TaRu2 (Fd-3m) by WC => electronic density of states near the Fermi level (within about 0.2 eV) 1.224 states/eV per atom
Ag2CuSn (P21/m), (001) biaxial strain, ε = +2.4% by GGA-PBEsol (remark: doubtful: the k-mesh, or the interpolation on it, may be too coarse) => electronic density of states near the Fermi level (within about 0.2 eV) 0.275 states/eV per atom
FeNi (P3m1), on the lattice of RuNi by GGA-PBEsol => electronic density of states near the Fermi level (within about 0.2 eV) 1.191 states/eV per atom, spin polarization P close to the Fermi level -70.78 %, maximum site-projected spin moment 2.714 Bohr magnetons [experiment: unstrained Fe0.5Ni0.5 (alloy, Fm-3m): ordered moment 2.6 μB (for Fe, neutron diffraction and magnetometry)]
Mo6PtAl (Pm-3), [001] axis strained uniaxially by +2% by GGA-PBEsol (remark: doubtful) => electronic density of states near the Fermi level (within about 0.2 eV) 0.615 states/eV per atom
InBC (P-6m2) by MS2 => electronic density of states near the Fermi level (within about 0.2 eV) 0.209 states/eV per atom, mean Fermi velocity ⟨v_F⟩ 8.940 10⁵ m/s
Nb5C2N3 (C2/m) by PBE+SOC => electronic density of states near the Fermi level (within about 0.2 eV) 0.429 states/eV per atom
Ir3Co7 (P3m1), at 10 GPa by r²SCAN => electronic density of states near the Fermi level (within about 0.2 eV) 0.849 states/eV per atom, spin polarization P close to the Fermi level -37.38 %, maximum site-projected spin moment 1.973 Bohr magnetons
rutile VO2, under 5 GPa pressure by r²SCAN => electronic density of states near the Fermi level (within about 0.2 eV) 0.839 states/eV per atom
Hf2Ti2CN3 (R3m) by WC => electronic density of states near the Fermi level (within about 0.2 eV) 0.362 states/eV per atom
TaMoSe2Te2 (P-6m2) by LDA => electronic density of states near the Fermi level (within about 0.2 eV) 0.784 states/eV per atom
HfZr2VN4 (Pmm2) by LDA => electronic density of states near the Fermi level (within about 0.2 eV) 0.478 states/eV per atom, maximum site-projected spin moment 0.036 Bohr magnetons
Ba3Hf3Al2C2 (P-4m2) by r2SCAN+rVV10 => electronic density of states near the Fermi level (within about 0.2 eV) 0.469 states/eV per atom